Simulation summary

## FeCo2Ni (P4/mmm)
EAM (force field) results
compression modulus: 161 GPa

## ZrVN2 (P4/mmm)
MACE-MPA-0 (machine-learned potential) results
remark: not the ground state
Voigt–Reuss–Hill shear modulus: 100.7 GPa
polycrystalline Young's modulus (Hill): 263.6 GPa
elastic stiffness coefficient c$_{11}$: 364.7 GPa
elastic stiffness coefficient c$_{12}$: 171.1 GPa
elastic stiffness coefficient c$_{13}$: 144.3 GPa
elastic stiffness coefficient c$_{33}$: 421.2 GPa

## SrFeNO2 (P4/mmm)
GGA-PBEsol results
remark: doubtful: it includes the strain energy of another functional's geometry
formation energy from the elements: -1.3 eV atom⁻¹

## Cd$_3$S$_2$Se (#8), (100) plane strained biaxially by -1.5%
TPSS results
hole conductivity effective mass (directional harmonic mean): 0.329 m_e

## titanium chromium selenide (TiCr$_3$Se$_6$) (#146)
LDA results
largest on-site spin moment: 2.881 μB

## titanium cobalt tin silicide (Ti$_3$Co$_3$SnSi$_2$) (#189)
MACE-MPA-0 (machine-learned potential) results
elastic stiffness coefficient c$_{44}$: 95.41 GPa
Voigt-Reuss-Hill Poisson ratio ν$_{VRH}$: 0.315
longitudinal sound velocity v$_l$ (polycrystalline): 6.257 km s⁻¹
polycrystalline transverse sound velocity: 3.253 km s⁻¹
elastic-constant Debye temperature T$_D$: 447.6 K

## TiAl$_3$ intermetallic (#139), at the lattice parameters of ZrAl$_3$
PET-OMat-S (machine-learned potential) results
elastic stiffness coefficient c$_{44}$: 47.21 GPa
Voigt-Reuss-Hill Poisson ratio ν$_{VRH}$: 0.204
longitudinal sound velocity v$_l$ (polycrystalline): 6.690 km s⁻¹
polycrystalline transverse sound velocity: 4.080 km s⁻¹
elastic-constant Debye temperature T$_D$: 517.1 K

## W3Al (Pm-3n)
GGA-PBEsol results
density: 15.81 g/cm3
mean distance to the closest neighbouring atom: 2.550 Å
unit cell dimension a: 4.954 Å
mean W-site bond distance (CN = 14): 2.878 Å